Simulation summary

| Crystal | Space group | System | Theory | Remark | Result |
|---|---|---|---|---|---|
| the gas-phase protolysis Ta(CH3)3Cl2 + PH3 → Ta(CH3)3(PH2)Cl + HCl | - | - | transition-state theory with Eckart tunneling on PW6B95-D3(BJ)//ωB97X-D3(BJ) | the same calculation in ωB97M-V missed its lab check on rates | log10(k$_∞$/cm³ molecule⁻¹ s⁻¹) at 100 °C -33.5; log10(k$_∞$/cm³ molecule⁻¹ s⁻¹) at 200 °C -29.2; log10(k$_∞$/cm³ molecule⁻¹ s⁻¹) at 300 °C -26.4; log10(k$_∞$/cm³ molecule⁻¹ s⁻¹) at 400 °C -24.3 |
| gaseous SeCl(NEt2) | - | name: chloro(diethylamido)selenium | binary-encounter-Bethe (BEB) theory on Hartree-Fock orbitals with an ωB97M-V threshold | not checked against measurements | 10 eV total electron ionisation (EI) cross-section 0.350 Å²; 12 eV total electron ionisation (EI) cross-section 0.990 Å²; 15 eV total electron ionisation (EI) cross-section 2.81 Å²; 20 eV total electron ionisation (EI) cross-section 7.12 Å²; 30 eV total electron ionisation (EI) cross-section 13.4 Å²; 50 eV total electron ionisation (EI) cross-section 18.6 Å² |
| GeO$_2$ in the amorphous state | - | one N2 molecule, at one cell's lowest site, centred 3.13 Å from the nearest atom of the undisturbed glass, closest contact N to O 3.08 Å | PBE0-D3(BJ) on r2SCAN+rVV10 geometries | not checked against measurements; a learned potential made the glass | solution energy (relative to the free gas, negative if bound) -0.26 eV |
| the aqueous cleavage of the Si-Si bond of Si(OH)3-SiH2CH3 (a cluster model of carbon-doped silicon) by F⁻ | - | 3 further explicit waters, etchant at 1 mol/L, associative path | DLPNO-CCSD(T)/CBS//B3LYP-D4 plus ωB97M-V/SMD solvation | this method missed its lab check | free energy of the pre-reaction complex with respect to the isolated reactants at 25 °C 19.4 kJ/mol; activation free energy from the separated reactants to the first transition state (Si–F bond formation) at 25 °C 46.0 kJ/mol; relative free energy ΔG of the adduct IM1 at 25 °C (separated reactants taken as zero) 36.5 kJ/mol; Gibbs energy change from the separated reactants to transition state 2 (Si–Si bond scission) at 25 °C 80.1 kJ/mol; ΔG(separated reactants → Int2) at 25 °C, with the bond cleaved and a new substituent on the central atom 53.0 kJ/mol; ΔG(separated reactants → product complex) at 25 °C -87.2 kJ/mol |
| fluorine loss from adsorbed SiH$_2$F$_2$ (SiH$_2$F$_2$* → SiH$_2$F* + F*) on the Ni/Si-terminated NiSi(010) slab with bulk axes b < a < c | - | - | RPBE//rev-vdW-DF2 | - | E$_{TS}$ − E$_{IS}$, with the adsorbed reactant as initial state 0.85 eV; transition-state energy relative to the gas-phase reactant 0.64 eV |
| HfZrO$_4$ | Pc | substitutional tungsten on the hafnium site paired with a hydrogen interstitial (W$_{\mathrm{Hf}}$–H$_{\mathrm{i}}$), net spin 1 μB at charge +2 and 2 μB at charge +1, in a metastable form at charge +1 | HISS | the pair isn't bound at some charges; such values missed their lab check | Franck–Condon relaxation energy in charge state +2 after a vertical transition from charge state +1 1.02 eV; S (q = +2, from the q = +1 geometry) 18; accepting-mode phonon energy ħΩ for charge state +2, along the +2/+1 configuration coordinate 51 meV; Franck–Condon relaxation energy in charge state +1 after a vertical transition from charge state +2 1.03 eV; S (q = +1, from the q = +2 geometry) 19; accepting-mode phonon energy ħΩ for charge state +1, along the +2/+1 configuration coordinate 49 meV |
| bixbyite Y$_2$O$_3$ | - | substitutional hafnium on the yttrium site paired with an oxygen monovacancy (HfY–VO), charge -1, on the Y site with 6 O at 2.25 to 2.33 Å, atom: Y with 5 O at 2.26 to 2.33 Å, 2.3 Å from the defect | r2SCAN ΔSCF | such values missed their lab check, which had only other elements | Y 3d BE shift due to initial-state effects, relative to the same lattice site in the pristine bulk -0.13 eV |
| baddeleyite (ZrO$_2$) | - | substitutional ruthenium on the zirconium site (RuZr), charge +2, spin 1, about C1 symmetry, nucleus: O with 1 Ru at 1.84 Å and 2 Zr at 2.29 to 2.30 Å, 1.84 Å from the atom with the most spin | DD-PBE0 on HSE06 geometries | the ground state is unsure | ¹⁷O hyperfine coupling (A$_{xx}$ + A$_{yy}$ + A$_{zz}$)/3 -9.59 MHz; axial component of the ¹⁷O hyperfine tensor, (A∥ − A$_{iso}$)/2 -12.3 MHz; eQV_zz/h at the ¹⁷O nucleus -5.52 MHz; N↑ − N↓ in the atom's Voronoi cell 0.195 electrons |
| a-SiO$_2$ with 4.1 OH/nm² | - | etch step (*O)Si(OH)3 + H2O(g) + H2O(g) → *OH + H2O(g) + Si(OH)4(g) (H2O breaking the last Si-O back bond, with a second H2O as the proton's relay; once the site has reacted with 1 H2O), at a site where one Si atom starts bonded to O at 1.61, O at 1.62, O at 1.63, O at 1.64 Å, 1.45 nm² cell | transition-state theory on HSE06-D3(BJ)//r2SCAN+rVV10 | r2SCAN+rVV10 missed its lab check on barriers; a higher saddle may lie on the way; one patch of a glass that a learned potential made; one site of one small amorphous model; the products lie above the transition state; the surface is metastable, as it has a lower form | log10 of the first-order rate constant in s⁻¹ for reaction of the adsorbed reactant at 25 °C -19.5; log10 of the first-order rate constant in s⁻¹ for reaction of the adsorbed reactant at 250 °C -6.3; log10 of the first-order rate constant in s⁻¹ for reaction of the adsorbed reactant at 600 °C 0.7 |
| gas-phase ligand exchange MoH2(EtCp)2 + AlCl3 → MoH(EtCp)2Cl + AlHCl2 | - | - | r2SCAN-D4//ωB97X-D3(BJ) | not checked against measurements | ΔH$_{rxn}$ at 298 K 81.7 kJ/mol |
| 4H-SiC | - | substitutional oxygen on the carbon site paired with substitutional titanium on the silicon site (OC–TiSi), 4H polytype, charge 0, on the C site with 4 Si at 1.88 to 1.90 Å and the Si site with 4 C at 1.88 to 1.89 Å, atom: Ti with 3 C at 2.00 to 2.24 Å and 1 O at 2.10 Å, part of the defect | r2SCAN ΔSCF | such values missed their lab check, which had only other elements; the ground state's spin is unsure | Ti 2p core-level binding energy shift relative to substitutional Ti on the Si site in charge state 0 -0.44 eV; initial-state Ti 2p binding-energy shift with respect to the Ti_Si defect with charge 0 0.02 eV; final-state contribution to the Ti 2p core-level shift relative to Ti on the Si site in charge state 0 -0.46 eV |
| amorphous Y2Si2O7 | - | one Ar atom, at one cell's lowest site, centred 2.44 Å from the nearest atom of the undisturbed glass, closest contact Ar to O 2.68 Å, at rest | r2SCAN+rVV10 | a learned potential made the glass | harmonic wavenumber ν̃ of the highest-frequency guest mode in a rigid glass matrix 220 1/cm; harmonic vibrational frequency of the guest's 2nd highest mode with the glass atoms frozen 160 1/cm; 3rd highest harmonic frequency of the guest (host atoms fixed) 110 1/cm |